With rev-vdW-DF2, we obtain for a niobium atom occupying a scandium lattice site in scandium rhodium germanide Sc4Rh7Ge6 in Im-3m (1 out of 8) a density of states N(E) averaged over approximately E_F ± 0.4 eV of 0.458 states/eV per atom. Calculations on the (10-11) surface of Cu5Al2 in R-3m (11.5 Å film) with r2SCAN+rVV10 (remark: doubtful: a label or description may not fit the structure that was computed) yield a density of states N(E) averaged over approximately E_F ± 0.2 eV of 0.312 states/eV per atom. Calculations on the rhodium palladium arsenide RhPdAs in P-62m with DFT (PBEsol) yield a lowest zone-center optical phonon frequency (negative if imaginary) of 72.93 cm⁻¹. With r2SCAN meta-GGA, we obtain for a neutral Ag vacancy in AgCu4Sn in F-43m (24-atom cell) a mean outward displacement of first-shell atoms from the defect site of -0.025 Å and a maximum displacement of a host atom from its unrelaxed position of 0.119 Å. With WC, we obtain for Zn4Ag3 in I4/mmm a density of states N(E) averaged over approximately E_F ± 0.4 eV of 0.237 states/eV per atom. With TASK, we obtain for the (100) surface of SrBe2PAs in I4mm (7.4 Å film) (remark: doubtful: the cells may differ in a second way, such as a distortion that only some of them made, so their differences needn't come from the stated change) an ionization energy of 4.43 eV. Calculations on the intermetallic CoCu2Al4 (010) surface in Cm (4.1 Å slab) with DFT (PBEsol) (remark: doubtful) yield a spin polarization near the Fermi level of -26.79 %. Calculations on intermetallic RhAl5 in I4/mcm with HSE06 hybrid DFT yield a density of states N(E) averaged over approximately E_F ± 0.4 eV of 0.238 states/eV per atom. Calculations on Sc substituting for Hf in HfTe2 in P63mc (1 in 8) with r2SCAN meta-GGA (remark: doubtful: it includes the strain energy of another functional's geometry) yield an energy of substitution of -0.64 eV. Calculations on the GdFeO3-type YVO3 (001) surface (5.2 Å slab) with HSE06 hybrid DFT (remark: doubtful: it includes the strain energy of another functional's geometry) yield a surface energy σ of 1.45 J m⁻². In the lab, UPt3 (P63/mmc) shows an ordered moment of 0.02 μB (for U, neutron diffraction). With PBEsol+SOC, we obtain for UPt3 in P63/mmc (remark: doubtful) a density of states N(E) averaged over approximately E_F ± 0.2 eV of 1.746 states/eV per atom, a largest on-site spin moment of 0.862 μ_B and a magnitude of the largest atomic orbital magnetic moment of 1.367 μ_B. With r2SCAN meta-GGA, we obtain for the SnGe4Si (100) surface in I-4m2 (H-terminated 8.2 Å slab) an ionization energy of 4.47 eV. Calculations on the intermetallic Y3Pt2AgIn3 (10-10) surface in P-62m (13.3 Å slab) with r2SCAN meta-GGA yield a surface energy σ of 1.41 J m⁻². With MACE-MPA-0 (machine-learned potential), we obtain for ordered Zn0.5Hg0.5GePAs in P1 an incompressibility of 66 GPa. With r2SCAN meta-GGA, we obtain for AlBAs2 in P1 a theoretical widest band gap in the vicinity of the Fermi level of 0.967 eV and a theoretical occupied-unoccupied gap of 0.967 eV. Calculations on a tin atom occupying a vanadium lattice site in tantalum vanadium oxide TaVO5 in Pnma (1 out of 4) with DFT (PBEsol) (remark: doubtful) yield a total magnetic moment per cell of 0.250 μ_B and a largest on-site spin moment of 0.041 μ_B. Calculations on a neutral tantalum-on-palladium antisite (site 4 of 4) in intermetallic Y2TaPd9 in P4/mmm (24-atom supercell, referenced to the pure elements) with HSE06 hybrid DFT (remark: doubtful: it includes the strain energy of another functional's geometry) yield a defect formation energy of 2.70 eV. With r2SCAN+D3(BJ), we obtain for the (001) surface of Ca2RhF8 in C2/m (4.2 Å film) a total magnetic moment per atom of 0.09 μB per atom. With rVV10, we obtain for a tantalum atom occupying a niobium lattice site (site 2 of 2) in Nb2MoSe4Te2 in P3m1 (Ta doping level: 25%) an a-axis lattice constant of 3.532 Å, a c of 20.62 Å, an average distance from the dopant site to its 6 nearest neighbors of 2.643 Å and a relative change in volume per atom of -0.059 %. Calculations on Ti3NbPt12 in P4/mmm with DFT (PBEsol) yield a density of states N(E) averaged over approximately E_F ± 0.4 eV of 0.987 states/eV per atom. Calculations on a vanadium atom occupying a titanium lattice site in Heusler TiCu2Al (V doping level: 12.5%) with r2SCAN meta-GGA yield an a-axis lattice constant of 5.975 Å, an average distance from the dopant site to its 8 nearest neighbors of 2.603 Å and a relative change in volume per atom of -0.253 %. Calculations on Ni2B in I4/mcm with HSE06 hybrid DFT yield a density of states N(E) averaged over approximately E_F ± 0.4 eV of 0.373 states/eV per atom. Calculations on a neutral indium vacancy in intermetallic Pd4Au3In2 in C2/m (simulation box of 36 atoms) with DFT (PBEsol) (remark: doubtful) yield a density of states N(E) averaged over approximately E_F ± 0.4 eV of 0.404 states/eV per atom. Calculations on the Cu3Au-type MnPd3 (111) surface (8.9 Å slab) with HISS (remark: doubtful) yield a density of states N(E) averaged over approximately E_F ± 0.2 eV of 0.340 states/eV per atom and a spin polarization near the Fermi level of -32.41 %.